Simulation summary

[derived from AMSET without the carriers' screening of phonons (r2SCAN's bands fitted to HSE06's, with spin-orbit coupling), and from the phonons' Boltzmann equation (r2SCAN)] orthorhombic lanthanum borate (Pnma): peak n-type ZT at 600 K with the lattice thermal conductivity scaled from 300 K = 0.0487
[r2SCAN, from the optical spectrum] cubic ScZr₃N (Pm3̄m): plasma frequency of the conduction electrons = 3.41 eV
[r2SCAN with the gap of HSE06, with independent particles] monoclinic HfSnO₄ (P2/c): n_max at 532 nm = 2.05
[DFT-r2SCAN] monoclinic strontium chromate(011) surface (P2₁/c), no spin: ionization potential (IP) = 7.4 eV